Calculated properties

Ca2MnAs2 (space group Ibam, #72) by r²SCAN => volume per atom 24.0 Å3/atom
Pr2CoAlO6 (space group R-3) by r²SCAN => volume per atom 10.8 Å3/atom
Ba(OH)2·H2O (space group Pmc21, #26) by r²SCAN+rVV10 => volume per atom 10.3 Å3/atom
CoNi4B5 (space group Cmcm, #63) by r²SCAN => volume per atom 7.8 Å3/atom